{"compound": "ScZr6N8", "space_group": "Fm-3m", "method": "r²SCAN", "elongation of the equilibrium shape": 1, "flatness of the equilibrium shape": 1, "mean surface energy of the equilibrium shape [J/m²]": 1.488, "formation energy of a 5 nm particle [eV per atom]": -1.728}
{"compound": "La4TaN5", "space_group": "I4", "method": "r²SCAN", "shear modulus [GPa]": 69, "Young's modulus [GPa]": 174}
{"compound": "monoclinic IrS4", "space_group": "C2/m, monoclinic", "system": "V_Ir^×", "method": "r²SCAN", "change of the net moment by a vacancy [μB]": 1}
{"compound": "orthorhombic Ba2AsS3I", "space_group": "Pnma, orthorhombic", "system": "(100) surface plane", "method": "r2SCAN+rVV10", "surface energy [J/m²]": 0.49}